Computed values

We ran finite-field PBEsol on those unreacted Ge-H bonds that were held in place (8 per cell) around the step B2H6(g) → BH3* + BH3(g) (at two bonded surface atoms (bare Ge and bare Ge)) on otherwise hydrogen-terminated Ge(110) surface (1.4 nm² surface cell) (remark: not checked against measurements; each bond is taken as a local mode) and found that its summed infrared intensity of their stretches (before the step, field normal to the surface) is 119 km/mol.
When a Ga atom (bonded to 4 O; to 5 O without the defect; 2.38 Å from the defect) at an O vacancy (charge +2; the missing O was bonded to 2 Ga and 1 Zn; nearest metals Ga at 1.6 Å, Ga at 2.4 Å, Zn at 2.7 Å, Ga at 3.0 Å and Ga at 3.5 Å) in amorphous In-Ga-Zn-O (In:Ga:Zn = 1:4:1) is calculated with HSE06 on r2SCAN geometries (remark: such values missed their lab check; a learned potential made the glass; includes a lasting rearrangement of the glass), the quadrupole coupling C_Q of ⁷¹Ga is -11.8 MHz.
We ran RPBE on diffusion of the pair of substitutional Mn and a vacancy on Al sites in bulk θ-CuAl2 (remark: not checked against measurements) and found that its migration barrier is 0.76 eV.
We ran r2SCAN+rVV10 on rev-vdW-DF2 geometries on an ordered monolayer of the alcohol C10H5F17O (R-OH → RO* + ½ H2, R = 1H,1H,2H,2H-perfluorodecyl) on Ir(111) (clean surface) (remark: this kind of calculation missed its lab check) and found that its packing density with the lowest energy per molecule (out of 2.24, 2.62 and 3.14) is 3.14 molecules/nm².
When a Si dangling bond (backed by three C) with added OH near the interface of Al2O3 on 4H-SiC(0001) (0.9 Å from the Al2O3/4H-SiC(0001) Si-face interface (interface 1), on the 4H-SiC side) is calculated with HISS (remark: one site in one model; the site was built around H, so may be tight; a lower structure may be missing; the passivant also bonds to other atoms; its depth differs with its charge; not checked against measurements), the binding energy (positive if bound) relative to a free OH radical (charge 0 before and after) is 5.09 eV, the binding energy (positive if bound) relative to a free OH radical (Fermi level at the VBM of 4H-SiC) is 3.12 eV, the binding energy (positive if bound) relative to a free OH radical (Fermi level at mid-gap of 4H-SiC) is 4.96 eV and the binding energy (positive if bound) relative to a free OH radical (Fermi level at the CBM of 4H-SiC) is 4.42 eV.
When an O atom (bonded to 1 In, 1 Ga and 2 Zn; 3.18 Å from the defect) at interstitial H (charge -1; as H on metal; nearest metals Ga at 1.5 Å, Ga at 2.7 Å, Ga at 2.8 Å, Ga at 3.2 Å and Zn at 3.3 Å) in amorphous InGaZnO4 of low density (5.53 g/cm³) is calculated with LAK on r2SCAN geometries (remark: such values missed their lab check; a learned potential made the glass; usually not the lowest form at this charge; includes a lasting rearrangement of the glass), the quadrupole coupling C_Q of ¹⁷O is -2.51 MHz.
When a Ga vacancy near the interface of pseudomorphic Al0.5Ga0.5N on GaN(0001) (1.0 Å into the GaN from interface 1, the Ga face, (0001), of GaN against Al0.5Ga0.5N, at a site bonded to 4 N, Fermi level at the VBM of GaN, against α-Ga) is calculated with HSE (remark: one site in one model; a hybrid's energy for a metal is a doubtful reference; not checked against measurements), the formation energy (charge 0) is 7.80 eV, the formation energy (charge -1) is 9.16 eV, the formation energy (charge -2) is 10.97 eV and the formation energy (charge -3) is 13.19 eV.
We ran HSE on a complex of a Be-for-Ga substitution and a C-for-O substitution in beta-gallium(III) oxide [C2/m, #12] (charge 0, spin 1/2, on the Ga site with 4 O at a mean 1.84 Å and the O site with 3 Ga at a mean 1.87 Å, about C1 symmetry, nucleus: Ga with 3 O at 1.83 to 1.89 Å and 1 C at 1.96 Å, 1.96 Å from the atom with the most spin) (remark: this charge is never the stable one) and found that its quadrupole coupling eQVzz/h of ⁶⁹Ga is -40.6 MHz, its field-gradient asymmetry η is 0.22, its net spin on the atom (in its Voronoi cell) is 0.017 electrons, its net s spin on the atom (in its PAW sphere) is -0.002 electrons, its net p spin on the atom (in its PAW sphere) is 0.004 electrons and its net d spin on the atom (in its PAW sphere) is 0.011 electrons.
We ran ωB97M-V/C-PCM//B3LYP-D4 on the aqueous cleavage of the Si-Si bond of SiF3-SiH2BH3⁻ (a cluster model of boron-doped silicon) by F⁻ (3 further explicit waters, etchant at 1 mol/L, associative path) (remark: this method missed its lab check; continuum solvation is poor at so high a charge) and found that its Gibbs energy of the reactant complex relative to the separated reactants (25 °C) is 45.2 kJ/mol, its Gibbs energy of the intermediate relative to the separated reactants (adduct, 25 °C) is 15.0 kJ/mol, its Gibbs energy of the second transition state relative to the separated reactants (Si-O forms, Si-Si breaks and H transfer, 25 °C) is 129.5 kJ/mol and its Gibbs energy of the product complex relative to the separated reactants (25 °C) is -111.4 kJ/mol.
When an O vacancy with added H and F near the interface of GeO2 on Ge(001) (0.4 Å deep in a-GeO2, measured from interface 1) is calculated with TASK (remark: one site in one model; shallow levels aren't counted), the stable charge across the gap of Ge is 0.00 e.
When B diffusion along the coincidence interface between Mo (110) and the Ti-terminated (111) face of TiN (14:13 heterointerface supercell, azimuthal angle 0.8°, misfit strain of 0.2% and -2.7% accommodated in TiN) is calculated with RPBE (remark: the same calculation in r2SCAN missed its lab check; an idealized interface), the activation energy including any defect formation (along [-111]) is 2.12 eV, the activation energy including any defect formation (along [1-12]) is 2.12 eV, the activation energy in the easiest direction minus the bulk's is 0.92 eV and the activation energy in the easiest direction minus the bulk's, plus the segregation energy is -0.81 eV.
We ran optB88-vdW on rev-vdW-DF2 geometries on an ordered monolayer of the sulfonic acid C8H18O3S (R-SO3H → RSO3* + ½ H2, R = octyl) on bare Pt(111) (remark: this kind of calculation missed its lab check; at one density or more, includes a rearrangement of the surface) and found that its packing density with the lowest energy per molecule (out of 3.75, 4.28 and 5) is 4.28 molecules/nm².
We ran harmonic transition-state theory on RPBE//rev-vdW-DF2 on the reaction Al(CH3)3* → Al(CH3)2* + CH3* on the Al/Ir termination of IrAl(110) precovered by CH2CHCH2 at 2.9 per nm² (supercell area of 1.02 nm²) (remark: no saddle, as the path falls straight to the products) and found that its log10 of the backward rate constant in s⁻¹ (300 °C, per site at unit coverages) is 4.3 and its log10 of the reaction probability per collision from the gas (300 °C, if the layer doesn't block it) is -9.1.
When a bilayer of HfSSe (S-Hf-Se from the bottom) midway between AbC AbC and AbC BcA stacking (stacking order: bottom → top, anions: uppercase) is calculated with rev-vdW-DF2 (remark: not checked against measurements; sensitive to the choice of valence shells), the energy relative to AbC AbC stacking is 27.55 meV per unit cell and the interlayer spacing between the facing atomic planes is 3.154 Å.
We ran r2SCAN+rVV10 on a shorted capacitor of wurtzite Al0.67Sc0.33N (0001) on Mo(110) and under Ti-ended TiN(111) (8 cation planes thick, ordered alloy with zigzag chains of the rarer cation, bcc Mo and rock-salt TiN strained to fit the film, abrupt single-domain model, polarized toward the top interface, at the interface that the polarization points toward) (remark: not checked against measurements; the top electrode is strained by up to 5.6%) and found that its areal density of contacts from the film's Sc to the electrode's Ti is 25.3 per nm², its shortest length of contacts from the film's Sc to the electrode's Ti is 2.78 Å, its mean length of contacts from the film's Sc to the electrode's Ti is 3.68 Å, its areal density of contacts from the film's Al to the electrode's Ti is 21.7 per nm², its shortest length of contacts from the film's Al to the electrode's Ti is 3.00 Å and its mean length of contacts from the film's Al to the electrode's Ti is 3.02 Å.
We ran ωB97X-D3(BJ) on gaseous Cr(C6H6)(CO)3⁻ (doublet, anion of: (benzene)tricarbonylchromium) (remark: the ion is at best metastable) and found that its lowest Hirshfeld spin population on one carbonyl ligand is -0.03 and its highest Hirshfeld spin population on one carbonyl ligand is 0.02.